First-principles data

When technetium on the silicon site (TcSi) in zinc-blende Si0.5Ge0.5 (an ordered alloy, net spin 2 μB at charge +1 and 1 μB at charge 0) is calculated with HISS (remark: this method missed its lab check), the transition level above valence band (+1/0) is 0.25 eV and the transition level below conduction band (+1/0) is 1.10 eV.
We ran DFT (r2SCAN) on Co migration by the interstitial mechanism in MoC [P-6m2] and found that its Bader charge of Co (in the lowest state) is -0.15 e, its magnetic moment of Co (in the lowest state) is 0.0 μB, its relaxation volume (in the lowest state) is 13.2 Å³, its shortest Co-C distance (in the lowest state) is 1.83 Å and its shortest Co-Mo distance (in the lowest state) is 2.32 Å.